{"compound": "clean TiN(100)", "system": "reaction MoCl5 → MoCl4* + Cl* at a full inhibitor layer of phenylphosphonic acid (bound by PhPO3H2 → PC6H6O3* + ½ H2; 4.5 per nm²), simulation cell cross-section 1.78 nm²", "method": "r²SCAN+rVV10", "remark": "not checked against measurements; a product has no bond to the surface, and might desorb", "reaction energy (from the separated reactants to the adsorbed products) [eV]": -1.90}
{"compound": "methylated amorphous SiO2 (a model of SiOCH), with 2.8 Si-CH3 and 1.4 OH per nm²", "system": "(1,3-cyclohexadiene)(methylcyclopentadienyl)iridium adsorbed on a full inhibitor layer of (dimethylamino)trimethylsilane (bound by SiMe3(NMe2) + H* → SiC3H9* + C2H7N; 0.7 per nm²), 1.45 nm² cell", "method": "optB88-vdW//r²SCAN+rVV10", "remark": "not checked against measurements; one patch of a glass that a learned potential made; the slab may have a lower form", "molecular adsorption energy (negative if bound) [eV]": -0.89}
{"compound": "bare Cu(111) slab", "system": "reaction Hf(MeCp)2Me2 → Hf(MeCp)2Me* + Me* (Hf(MeCp)2Me2 = dimethylbis(methylcyclopentadienyl)hafnium) at a full inhibitor layer of aniline (bound by aniline → C6H6N* + ½ H2; 5.4 per nm²), 10 Pa gas pressure, 1.48 nm² cell", "method": "transition-state theory on r²SCAN+rVV10", "remark": "not checked against measurements; a higher saddle may lie on the way; a surface atom is drawn up, over an unknown barrier; from a constrained structure, not a true saddle; the product can fall back, so it assumes a further step that takes 1 s; with estimated vibrations", "log10 of the net rate per site in s⁻¹, ignoring competing reactions (150 °C)": -40.0, "log10 of the net rate per site in s⁻¹, ignoring competing reactions (250 °C)": -35.0, "log10 of the net rate per site in s⁻¹, ignoring competing reactions (350 °C)": -31.7}
{"compound": "uncovered cubic TaN(100) in a distorted form", "system": "reaction MoCl5 → MoCl4* + Cl*, 10 Pa gas pressure, 1.54 nm² cell", "method": "transition-state theory on rev-vdW-DF2//r²SCAN+rVV10", "remark": "this method missed its lab check on sticking probabilities; a structure isn't fully relaxed; from a constrained structure, not a true saddle; includes a rearrangement of the surface; its electronic state is in doubt; the ideal slab's distortion is peculiar to this cell; the product can fall back, so it assumes a further step that takes 1 s; with estimated vibrations", "log10 of the net rate per site in s⁻¹, ignoring competing reactions (150 °C)": 4.2, "log10 of the net rate per site in s⁻¹, ignoring competing reactions (250 °C)": 4.1, "log10 of the net rate per site in s⁻¹, ignoring competing reactions (350 °C)": 3.9, "log10 of the net rate per site in s⁻¹, ignoring competing reactions (450 °C)": 3.6}